Simulation summary

DD-PBE0 on HSE06 geometries predicts that Be on Ga's site next to P on N's site in wurtzite GaN (space group P63mc) (charge 0, spin 1/2, about Cs symmetry, nucleus: Ga with 4 N at 1.97 to 1.98 Å, 3.14 Å from the atom with the most spin) (remark: the isotropic part lacks core polarization) has an isotropic ⁶⁹Ga hyperfine coupling a of -15.0 MHz and an axial ⁶⁹Ga hyperfine coupling b (A∥ = a + 2b) of 1.13 MHz.